1. clean (111) facet of Cu, reaction SiH(NMe2)3 → Si(NMe2)3* + H* (SiH(NMe2)3 = tris(dimethylamino)silane) at a full inhibitor layer of butanethiol (bound by BuSH → C4H9S* + ½ H2; 6.1 per nm²), 1.48 nm² cell, gas at 10 Pa: transition-state theory on r²SCAN+rVV10 (remark: not checked against measurements; a structure isn't fully relaxed; a surface atom is drawn up, over an unknown barrier; from a constrained structure, not a true saddle; its electronic state is in doubt; with estimated vibrations) Arrhenius activation energy of the reaction from the adsorbed state (250 °C) 4.02 eV, log10 of the prefactor of the reaction from the adsorbed state in s⁻¹ (250 °C) 12.1, log10 of the rate constant of the reaction from the adsorbed state in s⁻¹ (250 °C) -26.6, log10 of the reaction probability per collision (250 °C) -41.9
2. clean TiN(100), reaction [C6H9]* + RuO4 → [C6H9]O2RuO2* at a full inhibitor layer of 1-hexyne (bound by BuCCH → C6H9* + ½ H2; 5.6 per nm²), 1.78 nm² cell, gas at 10 Pa: transition-state theory on rev-vdW-DF2//r²SCAN+rVV10 (remark: not checked against measurements; from a constrained structure, not a true saddle; its electronic state is in doubt; other bonds change too; the adsorbed precursor is ionized, so this holds only at about one per cell; the rate leaves out the wait in a deeper state, so may be far too fast; the top may be a constrained point on the way into the layer; with estimated vibrations) log10 of the net rate per site in s⁻¹, ignoring competing reactions (150 °C) 3.1, log10 of the net rate per site in s⁻¹, ignoring competing reactions (250 °C) 2.7, log10 of the net rate per site in s⁻¹, ignoring competing reactions (350 °C) 2.4